EuCuF6 in R-3 by DFT (r2SCAN) → electron effective mass for density of states calculations 24 m_e, 300 K effective density of conduction-band states NC 2.9e+21 cm⁻³, separation between the lowest conduction band and the next one of the same spin 0.26 eV, effective mass of holes 20 m_e, valence band DOS mass 17 m_e, hole effective density of states (Nv) at 300 K 1.8e+21 cm⁻³
Mg30ZnNiO32 in #123 by r2SCAN+U → electron effective mass for density of states calculations 17 m_e, 300 K effective density of conduction-band states NC 1.7e+21 cm⁻³, separation between the lowest conduction band and the next one of the same spin 0.00 eV, E_CBM(opposite spin) − E_CBM 0.64 eV, effective mass of holes 3.7 m_e, valence band DOS mass 3.1 m_e
SrIrO4 in #15 by DFT (r2SCAN) → electron effective mass for density of states calculations 2.4 m_e, 300 K effective density of conduction-band states NC 9.1e+19 cm⁻³, separation between the lowest conduction band and the next one of the same spin 0.30 eV, effective mass of holes 5.1 m_e, valence band DOS mass 5.9 m_e, hole effective density of states (Nv) at 300 K 3.6e+20 cm⁻³
C2H6Cd3I6N2O2 in #58 by r2SCAN+rVV10 → electron effective mass for density of states calculations 3.3 m_e, 300 K effective density of conduction-band states NC 1.5e+20 cm⁻³, CB1–CB2 separation 0.00 eV, effective mass of holes 0.82 m_e, valence band DOS mass 2.1 m_e, hole effective density of states (Nv) at 300 K 7.9e+19 cm⁻³
K2PrBr5 in #62 by r2SCAN+rVV10 → electron effective mass for density of states calculations 3.8 m_e, 300 K effective density of conduction-band states NC 1.9e+20 cm⁻³, CB1–CB2 separation 0.00 eV, effective mass of holes 5.3 m_e, valence band DOS mass 8.4 m_e, hole effective density of states (Nv) at 300 K 6.1e+20 cm⁻³
SrSnS2 in #26 by r2SCAN+rVV10 → electron effective mass for density of states calculations 0.24 m_e, 300 K effective density of conduction-band states NC 3e+18 cm⁻³, CB1–CB2 separation 0.47 eV, effective mass of holes 0.37 m_e, valence band DOS mass 0.48 m_e, hole effective density of states (Nv) at 300 K 8.3e+18 cm⁻³
BaEuAl4O8 in P-31m by DFT (r2SCAN) → electron effective mass for density of states calculations 0.26 m_e, 300 K effective density of conduction-band states NC 3.3e+18 cm⁻³, separation between the lowest conduction band and the next one of the same spin 1.80 eV, E_CBM(opposite spin) − E_CBM 0.15 eV, energy separation to the next valence band of the same spin 0.00 eV
Cs3Ce2AcS6 in #12 by r2SCAN+rVV10 → electron effective mass for density of states calculations 1.4 m_e, 300 K effective density of conduction-band states NC 4.2e+19 cm⁻³, separation between the lowest conduction band and the next one of the same spin 0.15 eV, valence band DOS mass 30 m_e, hole effective density of states (Nv) at 300 K 4e+21 cm⁻³, energy separation to the next valence band of the same spin 2.02 eV